First-principles data

At the r2SCAN level, PdPt2NiSi4 [Pm] (at 8 GPa) shows a near-Fermi-level density of states (DOS, window half-width ≈ 0.2 eV) of 0.246 states/eV per atom.
At the MS2 level, SnSi4C2Ge3 [Cm] (+2% uniaxial strain along [001], other dimensions held) shows a near-Fermi-level density of states (DOS, window half-width ≈ 0.2 eV) of 0.032 states/eV per atom.
According to r2SCAN, PbGeCSi [#160] (at 4 GPa) has a near-Fermi-level density of states (DOS, window half-width ≈ 0.2 eV) of 0.330 states/eV per atom and an average Fermi velocity of 10.12 10⁵ m/s.
At the PBE level, MnFe2PtGe2 [P3m1] shows a near-Fermi-level density of states (DOS, window half-width ≈ 0.2 eV) of 0.701 states/eV per atom, a spin polarization around the Fermi energy of -17.85 % and a largest atomic spin magnetic moment of 2.964 Bohr magnetons.
At the LDA level, alpha-tin monoxide shows a near-Fermi-level density of states (DOS, window half-width ≈ 0.2 eV) of 0.063 states/eV per atom.
According to LDA, nickel(II) sulfide (NiS) [#160] (in the unit cell of NiSe) has a near-Fermi-level density of states (DOS, window half-width ≈ 0.2 eV) of 0.605 states/eV per atom.
At the PBE level, ZrPtSi$_{2}$ [#26] shows a near-Fermi-level density of states (DOS, window half-width ≈ 0.2 eV) of 0.495 states/eV per atom.
At the PBE level, MnFePd$_{2}$ [#119] (remark: not the ground state) shows a near-Fermi-level density of states (DOS, window half-width ≈ 0.2 eV) of 0.742 states/eV per atom, an average Fermi velocity of 3.215 10⁵ m/s, a spin polarization around the Fermi energy of -60.39 % and a largest atomic spin magnetic moment of 3.758 Bohr magnetons.
According to PBE, NbWS4 [P-6m2] (on the lattice of NbWSe4) has a near-Fermi-level density of states (DOS, window half-width ≈ 0.2 eV) of 0.511 states/eV per atom.
At the PBE+SOC level, Ti$_{2}$SiGe [#12] ((001) biaxial strain, ε = +2.4%) shows a near-Fermi-level density of states (DOS, window half-width ≈ 0.2 eV) of 0.560 states/eV per atom.
At the SCAN level, HfMoN$_{2}$ [#164] (under uniaxial strain of +0.75% in the [1$\bar{1}$00] direction) shows a near-Fermi-level density of states (DOS, window half-width ≈ 0.2 eV) of 0.309 states/eV per atom.
According to PBE, Sc$_{2}$V$_{2}$GeSi [#99] (under uniaxial strain of -1% in the [100] direction) has a near-Fermi-level density of states (DOS, window half-width ≈ 0.2 eV) of 0.893 states/eV per atom, a spin polarization around the Fermi energy of 5.51 %, a largest atomic spin magnetic moment of 0.171 Bohr magnetons, a strain energy per atom of -0.035 meV atom⁻¹ and a uniaxial tensile stress (negative in compression) of 0.224 GPa.